formula & space group & system & method & remark & result \\
\hline
ZrWMoN2 & Cc & - & HISS & - & density of states N(E) averaged over approximately E_F ± 0.4 eV 0.234 states/eV per atom \\
rhombohedral Ti₈SiC₃ & No. 166 & Ta substitutional on Ti (TaTi) (3-fold site), 1 in 16 & DFT-LDA & doubtful: it includes the strain energy of another functional's geometry & substitution energy 0.3 eV \\
Ga2AlBAs4 & R3m & (11-20) surface, 7.7 Å film & DFT-LDA & - & E_vac − E_CBM 4.2 eV \\
3R beta-CuCNS & R3m & Te substituting for N, 1 in 13 & r²SCAN & - & M_tot per cell 1 μB; maximum local spin moment 0.385 μB \\